MgPb₄Te₃SSe [Cm] by TM (remark: doubtful: it includes the strain energy of another functional's geometry) → enthalpy of mixing ΔH_mix from the C2/m end members MgPb₄S₄Se and MgPb₄Te₄Se 19.51 meV per atom